AuIn2Sn2Sb (No. 160) | PET-MAD-S 1.6 (machine-learned potential) | lowest optical-branch frequency at the BZ center (negative for an imaginary mode): 32.13 cm⁻¹
Ru2PbSi (P21) | MACE-MPA-0 (machine-learned potential) | lowest optical-branch frequency at the BZ center (negative for an imaginary mode): 79.10 cm⁻¹
Sn2Si6C7Ge (No. 156) | MACE-MPA-0 (machine-learned potential) | lowest optical-branch frequency at the BZ center (negative for an imaginary mode): 39.89 cm⁻¹
SrAl2HfO6 (No. 155) | SevenNet-l3i5 (machine-learned potential) | lowest optical-branch frequency at the BZ center (negative for an imaginary mode): -230.1 cm⁻¹
cadmoselite (cadmium selenide) | DFT-PBEsol | lowest optical-branch frequency at the BZ center (negative for an imaginary mode): 32.99 cm⁻¹
CuO (P42/mmc), on the lattice of AgO | PET-OMAD-S (machine-learned potential) | lowest optical-branch frequency at the BZ center (negative for an imaginary mode): 122.5 cm⁻¹
ScGaGeSiO7 (No. 1), under biaxial strain of -2% in the (001) plane | DFT-PBEsol | lowest optical-branch frequency at the BZ center (negative for an imaginary mode): 118.0 cm⁻¹ | average high-frequency dielectric constant: 3.755 | isotropically averaged refractive index n(λ → ∞): 1.938
Ga2AlAs3 (No. 44), +1% uniaxial strain parallel to [010] | DFT-PBEsol | lowest optical-branch frequency at the BZ center (negative for an imaginary mode): 74.51 cm⁻¹
SnGe13 (No. 8) | GFN1-xTB (tight binding) | lowest optical-branch frequency at the BZ center (negative for an imaginary mode): 40.12 cm⁻¹
BaSrTi2O6 (BST50) (No. 8) | MACE-MPA-0+D3(BJ) (machine-learned potential) | lowest optical-branch frequency at the BZ center (negative for an imaginary mode): 99.65 cm⁻¹
CuAu-ordered Ga2SbAs (P-4m2), +1.6% biaxial strain in the (100) plane | DFT-PBEsol | lowest optical-branch frequency at the BZ center (negative for an imaginary mode): 61.08 cm⁻¹
PbBi2TiO6 (No. 146), under biaxial strain of +2% in the (0001) plane | DFT-PBEsol | lowest optical-branch frequency at the BZ center (negative for an imaginary mode): 77.20 cm⁻¹ | average high-frequency dielectric constant: 7.736 | isotropically averaged refractive index n(λ → ∞): 2.781 | birefringence (ne − no): -0.241
ThRu2Ge2 (No. 139), -0.8% uniaxial strain parallel to [110] | DFT-PBEsol | lowest optical-branch frequency at the BZ center (negative for an imaginary mode): 89.77 cm⁻¹
rock-salt barium telluride (No. 225), -2.4% uniaxial strain parallel to [001] | DFT-PBE | lowest optical-branch frequency at the BZ center (negative for an imaginary mode): 84.47 cm⁻¹ | average high-frequency dielectric constant: 6.059 | isotropically averaged refractive index n(λ → ∞): 2.462; vs expt.: unstrained BaTe (cubic, Fm-3m): refractive index = 2.44 (at 589 nm, 298 K); unstrained BaTe (rock-salt, Fm-3m): electronic permittivity = 5.3
Li2SnF6 (lithium hexafluorostannate) (No. 162), +0.5% uniaxial strain parallel to [11-20] | DFT-PBE | lowest optical-branch frequency at the BZ center (negative for an imaginary mode): 165.0 cm⁻¹ | average high-frequency dielectric constant: 2.245 | isotropically averaged refractive index n(λ → ∞): 1.498
cubic perovskite PTO, under 4 GPa pressure | PET-OMat-S (machine-learned potential) | lowest optical-branch frequency at the BZ center (negative for an imaginary mode): -164.2 cm⁻¹
NbTiSe4 (No. 31) | MACE-MPA-0 (machine-learned potential) | lowest optical-branch frequency at the BZ center (negative for an imaginary mode): 60.07 cm⁻¹
YPtBi (yttrium platinum bismuthide) (No. 216) | DFT-r2SCAN | lowest optical-branch frequency at the BZ center (negative for an imaginary mode): 111.9 cm⁻¹
CuInSe2 (P3m1), +2% biaxial strain in the (0001) plane, other dimensions held | PET-MAD-S 1.6 (machine-learned potential) | lowest optical-branch frequency at the BZ center (negative for an imaginary mode): 35.99 cm⁻¹
BiRuO3 (R3m) | MACE-MPA-0 (machine-learned potential) | lowest optical-branch frequency at the BZ center (negative for an imaginary mode): 80.33 cm⁻¹
CaZrO3 (calcium zirconium oxide) (No. 156) | DFT (LDA) | lowest optical-branch frequency at the BZ center (negative for an imaginary mode): 172.9 cm⁻¹ | average high-frequency dielectric constant: 4.671 | isotropically averaged refractive index n(λ → ∞): 2.161 | birefringence (ne − no): -0.067; vs expt.: CaZrO3 (orthorhombic perovskite, Pnma): refractive index = 2.05 (at 589 nm, least principal value)
ordered Zr0.5Ti0.5S2 (No. 164), shear strain of +5.4% between the [0001] and [1-100] directions | optB88-vdW | lowest optical-branch frequency at the BZ center (negative for an imaginary mode): -73.30 cm⁻¹
In4PAs3 (R3m) | GFN1-xTB (tight binding) | lowest optical-branch frequency at the BZ center (negative for an imaginary mode): 10.04 cm⁻¹
ZnSnO3 (zinc metastannate) (No. 161), under biaxial strain of +3% in the (0001) plane | DFT-PBE | lowest optical-branch frequency at the BZ center (negative for an imaginary mode): 93.88 cm⁻¹
Cd4Zn3Se7 (No. 44) | Stillinger-Weber (force field) | lowest optical-branch frequency at the BZ center (negative for an imaginary mode): 47.20 cm⁻¹
SrN2 (I4/mmm) | DFT-r2SCAN | lowest optical-branch frequency at the BZ center (negative for an imaginary mode): 247.5 cm⁻¹
Al4P2AsSb (No. 25) | DFT-PBEsol | lowest optical-branch frequency at the BZ center (negative for an imaginary mode): 67.21 cm⁻¹
CuSnO2, nanosheet, biaxial in-plane strain ε = +1.6% | RPBE | lowest optical-branch frequency at the BZ center (negative for an imaginary mode): 144.7 cm⁻¹
SrCaO2 (R-3m), at 6 GPa | DFT-PBE | lowest optical-branch frequency at the BZ center (negative for an imaginary mode): 146.1 cm⁻¹
Li2RhAl (No. 216) | PET-MAD-S 1.6 (machine-learned potential) | lowest optical-branch frequency at the BZ center (negative for an imaginary mode): 230.2 cm⁻¹
MoP (P63/mmc), +2% biaxial strain in the (0001) plane | SevenNet-l3i5 (machine-learned potential) | lowest optical-branch frequency at the BZ center (negative for an imaginary mode): 105.6 cm⁻¹
B2 RuAl (Pm-3m), +2.4% biaxial strain in the (001) plane | DFT-PBE | lowest optical-branch frequency at the BZ center (negative for an imaginary mode): 285.8 cm⁻¹